OFR2 predicts that TiPt3Al5 (Imm2) (uniaxial strain ∥ [100]: +1%) has an electronic density of states near the Fermi level (within about 0.2 eV) of 0.574 states/eV per atom. HISS gives Ni4InSn2Sb (I4/mmm) (remark: doubtful: the k-mesh, or the interpolation on it, may be too coarse) an electronic density of states near the Fermi level (within about 0.2 eV) of 0.446 states/eV per atom. r2SCAN+rVV10 gives Zr2TiSe3Te3 (P3m1) an electronic density of states near the Fermi level (within about 0.2 eV) of 0.246 states/eV per atom. MN15-L predicts that L12 Fe3Ga (uniaxial strain ∥ [111]: -2.25%) has an electronic density of states near the Fermi level (within about 0.2 eV) of 0.575 states/eV per atom, a mean Fermi speed of 3.658 10⁵ m/s, a spin polarization around the Fermi energy of -44.61 % and a max. atomic spin moment m_s of 2.706 Bohr magnetons. Experimentally, unstrained Fe3Ga (Fm-3m) has an ordered moment of 1.5 μB (for Fe, 298 K, site A).